Computed values

* intermetallic Ag4In5 (space group C2/m, monoclinic): PET-OMat-S (machine-learned potential) modulus of rigidity (Hill average) 7.92 GPa, VRH Young's modulus 22.50 GPa, Poisson's ratio (Hill) 0.420, polycrystalline longitudinal elastic wave velocity v_l 2.682 km s⁻¹, transverse elastic wave velocity in the polycrystal 0.995 km s⁻¹, Debye characteristic temperature from elastic data 117.9 K